LDA gives SrFe2HfO6 (space group R32) (on the lattice of SrAl2HfO6) a magnetization M of 0.57 μB per atom. r2SCAN gives CoIn3Mn2O9 (space group Cmc2_1) a magnetization M of 0.00 μB per atom. PBE predicts that AlFe3Zr2 (space group P6_3/mmc) has a magnetization M of 0.56 μB per atom. PBE+U gives Na4Cu2CrO6 (space group Cm) a magnetization M of 0.31 μB per atom. HSEsol gives NiIn2O4 (space group Fd-3m) a magnetization M of 0.29 μB per atom. PBE gives Fe3SSe2 (space group P6_3/mmc) (remark: doubtful) a magnetization M of 0.06 μB per atom. As measured, unstrained CrO2 (tetragonal, P42/mnm) has a saturation moment per atom of 0.667 μB (low temperature). PBE gives rutile CrO2 ((110)-plane biaxial strain: -1.6%) a magnetization M of 0.67 μB per atom. PBEsol gives half-Heusler ErNiSb (space group F-43m) ((001) plane strained biaxially by -2.25%, remaining dimensions unchanged) a magnetization M of 0.95 μB per atom. PBE+U predicts that Ca2CrIrO6 (space group P-1) has a magnetization M of 0.32 μB per atom. LDA predicts that AuMn (space group Pm-3m) (on the lattice of VMn) has a magnetization M of 1.15 μB per atom. LDA predicts that O6SbSn2V (space group Pmm2) (at the lattice parameters of Sn2SbNbO6) has a magnetization M of 0.05 μB per atom. LAK predicts that Mn2NiAuAs2 (space group R3m) (on the lattice of Mn2NiAuSb2) has a magnetization M of 1.52 μB per atom. SCAN predicts that SeV (space group Fm-3m) (initially in the B1 phase) (remark: not the ground state) has a magnetization M of 1.50 μB per atom. r2SCAN gives N5Nb4V (space group C2/m) (remark: not the ground state) a magnetization M of 0.16 μB per atom. PBEsol predicts that Co3Fe2Ni3 (space group P-4m2) has a magnetization M of 1.52 μB per atom. PBEsol predicts that CsCl-type CoSi (space group Pm-3m) (at the lattice parameters of CoAl) has a magnetization M of 0.30 μB per atom.